First-principles data

* aluminum at the Σ5 (210)[001] symmetric tilt grain boundary in fcc rhodium, solute on the roomiest Rh site, 0.81 nm² of boundary per solute atom: DFT (r2SCAN) (remark: this method missed its lab check) impurity segregation energy with respect to the substitutional position in bulk Rh (negative = attractive) 0.20 eV